First-principles data

| crystal | system | method | density of states within about 0.2 eV of the Fermi level [states/eV per atom] | energy relative to the unstrained cell [meV/atom] | mean in-plane stress, positive in tension [GPa] |
|---|---|---|---|---|---|
| MAX-phase V₂GaC | +2% (0001) biaxial strain, out-of-plane dimension fixed | HSE12 | 0.387 | 13.62 | 8.713 |